Simulation summary

Compound  Symmetry  Theory  Result
orthorhombic Sr3Cu8Zn3  Immm  r²SCAN  Drude plasma frequency 4.29 eV; Fermi velocity vF (rms) 5.66 ×10⁵ m/s; interconnect figure of merit ρλ 16.5 ×10⁻¹⁶ Ω m²; lowest plasma frequency ωp 2.45 eV; plasma frequency along the direction where it is highest 5.53 eV; product of resistivity and electron mean free path along the most favourable axis 10.7 ×10⁻¹⁶ Ω m²
ThMgIr4  F-43m  r²SCAN  Drude plasma frequency 2.42 eV; Fermi velocity vF (rms) 2.60 ×10⁵ m/s; interconnect figure of merit ρλ 25.5 ×10⁻¹⁶ Ω m²
hexagonal V2MoB6  P6/mmm  r²SCAN  Drude plasma frequency 5.56 eV; Fermi velocity vF (rms) 5.08 ×10⁵ m/s; interconnect figure of merit ρλ 8.78 ×10⁻¹⁶ Ω m²; lowest plasma frequency ωp 5.02 eV; plasma frequency along the direction where it is highest 6.51 eV; product of resistivity and electron mean free path along the most favourable axis 6.30 ×10⁻¹⁶ Ω m²
trigonal YCu2P2  P-3m1  r²SCAN  Drude plasma frequency 4.77 eV; Fermi velocity vF (rms) 5.68 ×10⁵ m/s; interconnect figure of merit ρλ 12.8 ×10⁻¹⁶ Ω m²; lowest plasma frequency ωp 4.61 eV; plasma frequency along the direction where it is highest 4.85 eV; product of resistivity and electron mean free path along the most favourable axis 12.6 ×10⁻¹⁶ Ω m²
tetragonal CuAmOS  P4/nmm  r²SCAN  Drude plasma frequency 0.87 eV; Fermi velocity vF (rms) 1.03 ×10⁵ m/s; interconnect figure of merit ρλ 72.1 ×10⁻¹⁶ Ω m²; lowest plasma frequency ωp 0.65 eV; plasma frequency along the direction where it is highest 0.97 eV; product of resistivity and electron mean free path along the most favourable axis 60.8 ×10⁻¹⁶ Ω m²
La8Zn2Al  C2/m  r²SCAN  Drude plasma frequency 2.26 eV; Fermi velocity vF (rms) 2.57 ×10⁵ m/s; interconnect figure of merit ρλ 26.9 ×10⁻¹⁶ Ω m²; lowest plasma frequency ωp 1.97 eV; plasma frequency along the direction where it is highest 2.49 eV; product of resistivity and electron mean free path along the most favourable axis 22.3 ×10⁻¹⁶ Ω m²
orthorhombic Hf2Sn  Pnma  r²SCAN  Drude plasma frequency 2.20 eV; Fermi velocity vF (rms) 2.52 ×10⁵ m/s; interconnect figure of merit ρλ 27.7 ×10⁻¹⁶ Ω m²; lowest plasma frequency ωp 1.87 eV; plasma frequency along the direction where it is highest 2.52 eV; product of resistivity and electron mean free path along the most favourable axis 22.1 ×10⁻¹⁶ Ω m²
Zr4Pt  I4/m  r²SCAN  Drude plasma frequency 3.90 eV; Fermi velocity vF (rms) 3.76 ×10⁵ m/s; interconnect figure of merit ρλ 12.8 ×10⁻¹⁶ Ω m²; lowest plasma frequency ωp 3.50 eV; plasma frequency along the direction where it is highest 4.58 eV; product of resistivity and electron mean free path along the most favourable axis 9.21 ×10⁻¹⁶ Ω m²
orthorhombic LaCuGa2Si  Imm2  r²SCAN  Drude plasma frequency 3.67 eV; Fermi velocity vF (rms) 6.16 ×10⁵ m/s; interconnect figure of merit ρλ 24.2 ×10⁻¹⁶ Ω m²; lowest plasma frequency ωp 2.81 eV; plasma frequency along the direction where it is highest 4.42 eV; product of resistivity and electron mean free path along the most favourable axis 17.2 ×10⁻¹⁶ Ω m²
tetragonal Sc4Rh3Ir  I4/mmm  r²SCAN  Drude plasma frequency 3.91 eV; Fermi velocity vF (rms) 5.77 ×10⁵ m/s; interconnect figure of merit ρλ 20.1 ×10⁻¹⁶ Ω m²; lowest plasma frequency ωp 3.90 eV; plasma frequency along the direction where it is highest 3.92 eV; product of resistivity and electron mean free path along the most favourable axis 19.7 ×10⁻¹⁶ Ω m²
ZrTi4Pd5  P4/mmm  r²SCAN  Drude plasma frequency 4.30 eV; Fermi velocity vF (rms) 3.74 ×10⁵ m/s; interconnect figure of merit ρλ 10.6 ×10⁻¹⁶ Ω m²; lowest plasma frequency ωp 3.92 eV; plasma frequency along the direction where it is highest 4.47 eV; product of resistivity and electron mean free path along the most favourable axis 9.45 ×10⁻¹⁶ Ω m²
tetragonal CaCoGa  P4/nmm  r²SCAN  Drude plasma frequency 2.84 eV; Fermi velocity vF (rms) 3.61 ×10⁵ m/s; interconnect figure of merit ρλ 23.3 ×10⁻¹⁶ Ω m²; lowest plasma frequency ωp 1.23 eV; plasma frequency along the direction where it is highest 3.36 eV; product of resistivity and electron mean free path along the most favourable axis 16.7 ×10⁻¹⁶ Ω m²
hexagonal YRu3Si2  P6/mmm  r²SCAN  Drude plasma frequency 5.46 eV; Fermi velocity vF (rms) 5.59 ×10⁵ m/s; interconnect figure of merit ρλ 10.4 ×10⁻¹⁶ Ω m²; lowest plasma frequency ωp 3.00 eV; plasma frequency along the direction where it is highest 8.45 eV; product of resistivity and electron mean free path along the most favourable axis 4.99 ×10⁻¹⁶ Ω m²
La2Pt4Zn3Ga  P-4m2  r²SCAN  Drude plasma frequency 4.17 eV; Fermi velocity vF (rms) 5.28 ×10⁵ m/s; interconnect figure of merit ρλ 15.4 ×10⁻¹⁶ Ω m²; lowest plasma frequency ωp 3.39 eV; plasma frequency along the direction where it is highest 4.51 eV; product of resistivity and electron mean free path along the most favourable axis 12.9 ×10⁻¹⁶ Ω m²
TiVAl2  P4/mmm  r²SCAN  Drude plasma frequency 3.27 eV; Fermi velocity vF (rms) 3.67 ×10⁵ m/s; interconnect figure of merit ρλ 18.7 ×10⁻¹⁶ Ω m²; lowest plasma frequency ωp 2.92 eV; plasma frequency along the direction where it is highest 3.88 eV; product of resistivity and electron mean free path along the most favourable axis 16.3 ×10⁻¹⁶ Ω m²
orthorhombic YSn5  Pmmn  r²SCAN  Drude plasma frequency 4.82 eV; Fermi velocity vF (rms) 7.07 ×10⁵ m/s; interconnect figure of merit ρλ 16.3 ×10⁻¹⁶ Ω m²; lowest plasma frequency ωp 4.03 eV; plasma frequency along the direction where it is highest 5.17 eV; product of resistivity and electron mean free path along the most favourable axis 13.3 ×10⁻¹⁶ Ω m²
tetragonal ScMgGe2  P4/mmm  r²SCAN  Drude plasma frequency 6.91 eV; Fermi velocity vF (rms) 8.49 ×10⁵ m/s; interconnect figure of merit ρλ 9.56 ×10⁻¹⁶ Ω m²; lowest plasma frequency ωp 5.64 eV; plasma frequency along the direction where it is highest 7.47 eV; product of resistivity and electron mean free path along the most favourable axis 8.48 ×10⁻¹⁶ Ω m²
orthorhombic Mg2Pd5As  Pbam  r²SCAN  Drude plasma frequency 3.50 eV; Fermi velocity vF (rms) 4.29 ×10⁵ m/s; interconnect figure of merit ρλ 18.9 ×10⁻¹⁶ Ω m²; lowest plasma frequency ωp 3.06 eV; plasma frequency along the direction where it is highest 3.79 eV; product of resistivity and electron mean free path along the most favourable axis 16.1 ×10⁻¹⁶ Ω m²
monoclinic Ba4Pd2Cu  Cm  r²SCAN  Drude plasma frequency 1.87 eV; Fermi velocity vF (rms) 3.07 ×10⁵ m/s; interconnect figure of merit ρλ 46.6 ×10⁻¹⁶ Ω m²; lowest plasma frequency ωp 1.49 eV; plasma frequency along the direction where it is highest 2.23 eV; product of resistivity and electron mean free path along the most favourable axis 34.6 ×10⁻¹⁶ Ω m²
orthorhombic V4C3  Cmmm  r²SCAN  Drude plasma frequency 3.90 eV; Fermi velocity vF (rms) 3.05 ×10⁵ m/s; interconnect figure of merit ρλ 10.6 ×10⁻¹⁶ Ω m²; lowest plasma frequency ωp 3.09 eV; plasma frequency along the direction where it is highest 4.71 eV; product of resistivity and electron mean free path along the most favourable axis 7.40 ×10⁻¹⁶ Ω m²
CrFe5Al6  Cmmm  r²SCAN  Drude plasma frequency 2.78 eV; Fermi velocity vF (rms) 2.75 ×10⁵ m/s; interconnect figure of merit ρλ 19.3 ×10⁻¹⁶ Ω m²; lowest plasma frequency ωp 2.60 eV; plasma frequency along the direction where it is highest 2.91 eV; product of resistivity and electron mean free path along the most favourable axis 18.2 ×10⁻¹⁶ Ω m²
monoclinic Cr3Sn2Se6  C2/m  r²SCAN  Drude plasma frequency 2.19 eV; Fermi velocity vF (rms) 3.53 ×10⁵ m/s; interconnect figure of merit ρλ 40.8 ×10⁻¹⁶ Ω m²; lowest plasma frequency ωp 1.57 eV; plasma frequency along the direction where it is highest 2.87 eV; product of resistivity and electron mean free path along the most favourable axis 27.1 ×10⁻¹⁶ Ω m²
Sr2Pt4Sn3Si  P-4m2  r²SCAN  Drude plasma frequency 4.74 eV; Fermi velocity vF (rms) 6.82 ×10⁵ m/s; interconnect figure of merit ρλ 15.4 ×10⁻¹⁶ Ω m²; lowest plasma frequency ωp 2.85 eV; plasma frequency along the direction where it is highest 5.44 eV; product of resistivity and electron mean free path along the most favourable axis 11.4 ×10⁻¹⁶ Ω m²
orthorhombic Ru5Rh3  Pmm2  r²SCAN  Drude plasma frequency 6.58 eV; Fermi velocity vF (rms) 4.93 ×10⁵ m/s; interconnect figure of merit ρλ 6.02 ×10⁻¹⁶ Ω m²; lowest plasma frequency ωp 5.83 eV; plasma frequency along the direction where it is highest 7.40 eV; product of resistivity and electron mean free path along the most favourable axis 4.88 ×10⁻¹⁶ Ω m²